crystal; case; functional; remark; result
bare Cu(111); "reaction CoCp(CO)2 → Co(C5H5)(CO)* + CO* (CoCp(CO)2 = dicarbonyl(cyclopentadienyl)cobalt) at a full inhibitor layer of acetylacetone (enol) (bound by Hacac → C5H7O2* + ½ H2; 2.7 per nm²), less one molecule per cell,, 1.48 nm² cell"; r2SCAN+rVV10; "not checked against measurements; the inhibitors move aside, over an unknown barrier"; ΔE_rxn (separated reactants → adsorbed products) -1.45 eV
clean (110) facet of W; "reaction WOCl4 → WOCl3* + Cl* at a full inhibitor layer of aniline (bound by aniline → C6H6N* + ½ H2; 2.7 per nm²), less one molecule per cell,, 1.48 nm² cell"; rev-vdW-DF2//r2SCAN+rVV10; not checked against measurements; ΔE_rxn (separated reactants → adsorbed products) -4.61 eV
amorphous HfO2 with 6.7 OH per nm²; reaction O-H* + CoCp(CO)2 → O-Co(CO)2* + CpH (CoCp(CO)2 = dicarbonyl(cyclopentadienyl)cobalt), 1.19 nm² cell; r2SCAN+rVV10; "not checked against measurements; one patch of a glass that a learned potential made; other bonds change too"; "ΔE_rxn (separated reactants → adsorbed products) 0.34 eV; reaction energy from the separated reactants to the separated products 0.69 eV; energy required to desorb the gaseous product 0.36 eV"
bare TiN(100); reaction Hf(MeCp)2Me2 → Hf(MeCp)Me2* + MeCp* (Hf(MeCp)2Me2 = dimethylbis(methylcyclopentadienyl)hafnium), 1.78 nm² cell; optB88-vdW//r2SCAN+rVV10; not checked against measurements; ΔE_rxn (separated reactants → adsorbed products) -0.86 eV
Ru(0001) surface with a full monolayer of hydrogen adsorbed at fcc sites; reaction MoOCl4 → MoOCl3* + Cl*, 1.01 nm² cell; RPBE//r2SCAN+rVV10; not checked against measurements; ΔE_rxn (separated reactants → adsorbed products) 0.89 eV
amorphous Ta2O5 with 4.7 OH per nm², carrying the product of O-H* + Ru(cymene)(chd) → O-Ru(cymene)(chd·H)*; reaction Ru(cymene)(chd·H)* + H2 → Ru(chd·H)(H2)* + cymene (with the co-reactant's H-H bond parted), 1.27 nm² cell; r2SCAN+rVV10; "not checked against measurements; one patch of a glass that a learned potential made; the slab has a lower form"; "ΔE_rxn (separated reactants → adsorbed products) 0.02 eV; reaction energy from the separated reactants to the separated products 1.08 eV; energy required to desorb the gaseous product 1.06 eV"
hydroxylated monoclinic ZrO2(-111), with 4.5 bridging OH per nm², carrying the product of Mo(PhEt)2 → Mo(PhEt)* + PhEt; reaction Mo(PhEt)* + H2 → Mo(H2)* + PhEt (with the co-reactant's H-H bond parted), 1.33 nm² cell; ωB97M-V//r2SCAN+rVV10; "not checked against measurements; the precursor's own reaction is doubtful"; "reaction energy from the separated reactants to the separated products 1.70 eV; reaction energy from the separated reactants to the separated products, with the surface annealed 1.59 eV"
Si0.5Ge0.5(100)-(2×1), with one H on each dimer atom; reaction Ge-H* + HfCp(NMe2)3 → Ge-Hf(C5H5)(NMe2)2* + HNMe2 (HfCp(NMe2)3 = (cyclopentadienyl)tris(dimethylamido)hafnium), 1.22 nm² cell; HSE06-D3(BJ)//r2SCAN+rVV10; "not checked against measurements; one random arrangement of the alloy"; "ΔE_rxn (separated reactants → adsorbed products) -1.21 eV; reaction energy from the separated reactants to the separated products -0.80 eV; energy required to desorb the gaseous product 0.41 eV"
Si(100)-(2×1), with one H on each dimer atom, carrying the product of Mo(cht)(CO)3 → Mo(cht)(CO)2* + CO; reaction Mo(cht)(CO)2* + H2 → Mo(cht)(CO)(H2)* + CO, 1.18 nm² cell; optB88-vdW//r2SCAN+rVV10; not checked against measurements; "ΔE_rxn (separated reactants → adsorbed products) 1.19 eV; reaction energy from the separated reactants to the separated products 1.41 eV; energy required to desorb the gaseous product 0.22 eV"
clean (110) facet of Mo; "reaction MoCl5 → MoCl4* + Cl* at a full inhibitor layer of butyltrihydroxysilane (bound by Si(nBu)(OH)3 → SiC4H11O3* + ½ H2; 5.2 per nm²), less one molecule per cell,, 1.54 nm² cell"; rev-vdW-DF2//r2SCAN+rVV10; "not checked against measurements; the reference layer relaxed to a lower form"; ΔE_rxn (separated reactants → adsorbed products) -0.97 eV
amorphous SiO2 with 4.1 OH per 100 Å² of surface; "reaction O-[C3H9Si]* + GaMe3 → O-GaMe2* + [C3H9Si]Me (GaMe3 = trimethylgallium) at a full inhibitor layer of (dimethylamino)trimethylsilane (bound by SiMe3(NMe2) + H* → SiC3H9* + C2H7N; 2.8 per nm²), less one molecule per cell,, 1.45 nm² cell"; HSE06-D3(BJ)//r2SCAN+rVV10; "not checked against measurements; includes a rearrangement of the surface; one patch of a glass that a learned potential made; the slab has a lower form"; "ΔE_rxn (separated reactants → adsorbed products) -0.17 eV; reaction energy from the separated reactants to the separated products 0.09 eV"
Ru(0001) surface covered by disordered RuO2 with 3.8 OH/nm² (Ru native-oxide model); "reaction Ru(tmm)(CO)3 → Ru(tmm)(CO)2* + CO (Ru(tmm)(CO)3 = tricarbonyl(trimethylenemethane)ruthenium) at a full inhibitor layer of pyridine (bound by pyridine → pyridine*; 1.9 per nm²), less one molecule per cell,, 1.57 nm² cell"; optB88-vdW//r2SCAN+rVV10; "not checked against measurements; its electronic state is in doubt; one patch of a glass that a learned potential made"; reaction energy from the separated reactants to the separated products 0.30 eV